DFT results

1. Pt4AlSi in P4/mmm: r²SCAN mass per unit volume 14.78 g/cc, energy above the lowest-energy combination of other phases -23 meV per atom, E$_{coh}$ 6.02 eV/atom, DOS at E$_F$ 0.14 per eV per atom